Simulation summary

isolated slab with 8 metal-atom layers built from bulk P21/c ZrO2 in the (011) orientation, bare slab subjected to a biaxial strain of +3%; r2SCAN on r2SCAN+rVV10 geometries (remark: not checked against measurements); γ_surf (mean of both faces, relative to the equally strained crystal): 1.47 J m-2; ΔE vs. unstrained bulk m-phase (P21/c): 503.3 meV per cation; bulk energy change from the unstrained monoclinic (P21/c) phase to the parent crystal at the slab's strain: 43.4 meV per cation; absolute vacuum-level difference between the two surfaces: 0.00 eV
unsupported 5-cation-layer HfO2 (101) slab cleaved from the tetragonal P42/nmc phase, orientation given for a 3.6 × 3.6 × 5.2 Å bulk cell, top and bottom each with 2 × (O exchanged for 2 F) per 45 Å²; PBEsol on r2SCAN+rVV10 geometries (remark: not checked against measurements; it may have no barrier to the lower form; only metastable); γ_surf (mean of both faces, relative to the crystal and free HF and H2O at 0 K): -0.20 J m-2; energy with respect to the bulk monoclinic (P21/c) phase and isolated HF and H2O molecules at 0 K: 77.6 meV per cation; substitution energy per O replaced with 2 F, relative to the clean slab, with HF as reactant and H2O as by-product (negative if exothermic): -2.018 eV; absolute vacuum-level difference between the two surfaces: 0.02 eV
isolated slab with 10 metal-atom layers built from bulk P21/c Hf0.5Zr0.5O2 in the (-101) orientation, alternating Hf and Zr planes, bare surfaces; r2SCAN+rVV10 (remark: not checked against measurements); γ_surf (mean of both faces): 1.75 J m-2; relative energy with the bulk monoclinic (P21/c) phase set to zero: 381.8 meV per cation; absolute vacuum-level difference between the two surfaces: 0.01 eV